Calculated properties

MACE-MPA-0 (machine-learned potential) gives Br5 Cr1 Li2 (Cm, monoclinic) a ΔE<sub>f</sub> of -1.3 eV/atom.
revTPSS gives Ag3 Cu1 In4 Te8 (P-4, tetragonal) (remark: doubtful: it includes the strain energy of another functional's geometry) a ΔE<sub>f</sub> of -0.2 eV/atom.
DFT-r2SCAN gives Ag1 Po2 Y1 (Fd-3m, cubic) a ΔE<sub>f</sub> of -0.8 eV/atom.
DFT-PBEsol gives Ag2 Hg1 Pd4 (Immm, orthorhombic) a ΔE<sub>f</sub> of -0.1 eV/atom.
DFT-HSE06 predicts that InNbP2O8 (C2/m) has a ΔE<sub>f</sub> of -2.4 eV/atom.
DFT-PBEsol gives Ag1 K1 O2 (Pmmm, orthorhombic) a ΔE<sub>f</sub> of -0.8 eV/atom.
TM gives HfZr3S6Se2 (P3m1) (remark: doubtful: it includes the strain energy of another functional's geometry) a ΔE<sub>f</sub> of -1.6 eV/atom.
DFT (LDA) gives Ag2 In2 Y1 (I4/mmm, tetragonal) a ΔE<sub>f</sub> of -0.3 eV/atom.